[DFT-r2SCAN] In6 N1 P3 Sb2 in No. 156, -2.4% uniaxial strain along [1-100]: mean transverse strain = 0.759 %
[DFT-PBEsol] TiNbO4 in I-4m2, +1.5% uniaxial strain along [001]: mean transverse strain = -0.409 %
[DFT-PBEsol] hexagonal close-packed Ti, +1.5% uniaxial strain along [0001]: mean transverse strain = -0.445 %
[DFT-PBE] C1 Nb2 in No. 164, +0.75% uniaxial strain along [11-20]: mean transverse strain = -0.335 %
[DFT-PBEsol] Ga1 In1 N2 in No. 160, +1% uniaxial strain along [0001]: mean transverse strain = -0.235 %
[DFT-PBEsol] Ge3Si in P3m1, +3.6% uniaxial strain along [11-20]: mean transverse strain = -0.735 %
[DFT-PBEsol] B11 TiAg in No. 129, +1.5% uniaxial strain along [001]: mean transverse strain = -0.575 %
[DFT-PBE] Ga3 In1 O6 in No. 146, -1.2% uniaxial strain along [0001]: mean transverse strain = 0.268 %
[DFT-PBE] kesterite Cu2ZnSnSe4 in I-4, -1.5% uniaxial strain along [001]: mean transverse strain = 0.584 %
[DFT-PBE] S8 Sn3 Zr1 in No. 166, -0.8% uniaxial strain along [0001]: mean transverse strain = 0.151 %
[DFT-PBE] tetragonal SrZrO3 in No. 140, -0.8% uniaxial strain along [001]: mean transverse strain = 0.226 %
[DFT-PBEsol] Al1 As1 Ga1 Sb1 in No. 160, +1.5% uniaxial strain along [0001]: mean transverse strain = -0.298 %
[DFT-PBEsol] Mo1 S1 Se1 Ti1 in No. 156, -1.5% uniaxial strain along [11-20]: mean transverse strain = 0.417 %
[DFT-PBE] C3 Hf1 Nb1 Ta1 in No. 156, -1% uniaxial strain along [0001]: mean transverse strain = 0.251 %
[DFT-PBEsol] Mg2 O3 Zn1 in No. 164, -2% uniaxial strain along [0001]: mean transverse strain = 0.447 %
[DFT-PBEsol] wurtzite BeTe in No. 186, -0.75% uniaxial strain along [11-20]: mean transverse strain = 0.148 %
[DFT-PBE] Mn6IrPd in P-6m2, -1.6% uniaxial strain along [0001]: mean transverse strain = 0.425 %
[DFT-PBE] Fe6 Ge3 Li1 Si1 in No. 160, -2.4% uniaxial strain along [0001]: mean transverse strain = 0.471 %
[DFT-PBEsol] wurtzite CdS in P63mc, -1.6% uniaxial strain along [11-20]: mean transverse strain = 0.573 %
[DFT-PBE] C2 Hf1 W1 in No. 166, -2% uniaxial strain along [1-100]: mean transverse strain = 0.494 %
[DFT-PBEsol] B2 C2 Cu1 Li1 in No. 44, +1.6% uniaxial strain along [001]: mean transverse strain = -0.384 %
[DFT-PBE] Co1 Fe5 Se6 in No. 164, -0.75% uniaxial strain along [11-20]: mean transverse strain = 0.249 %
[DFT-PBE] hexagonal CuS, +1.2% uniaxial strain along [0001]: mean transverse strain = -0.140 %
[DFT-PBE] Ge1 Si1 Sn2 in No. 156, +1% uniaxial strain along [0001]: mean transverse strain = -0.283 %
[DFT-PBEsol] Al1 As4 B1 Ga2 in No. 156, -3% uniaxial strain along [1-100]: mean transverse strain = 0.701 %
[r²SCAN+rVV10] Cl6 Re1 in No. 148, -2% uniaxial strain along [0001]: mean transverse strain = 0.406 %
[DFT-PBEsol] NbAs in I41md, +3.6% uniaxial strain along [001]: mean transverse strain = -0.987 %
[DFT-PBEsol] Hg6ZnSeTe6 in R3m, +1% uniaxial strain along [0001]: mean transverse strain = -0.299 %
[DFT-PBE] Ni4 Zn1 in No. 166, -0.8% uniaxial strain along [0001]: mean transverse strain = 0.216 %
[DFT-PBE] Fe2 O6 Pb1 Zr1 in No. 146, +1% uniaxial strain along [0001]: mean transverse strain = -0.199 %
[DFT-PBE] Pt2Si in I4/mmm, +1.5% uniaxial strain along [001]: mean transverse strain = -0.437 %
[DFT-PBE] Bi1 Fe1 O2 S1 in No. 99, +3% uniaxial strain along [110]: mean transverse strain = -0.719 %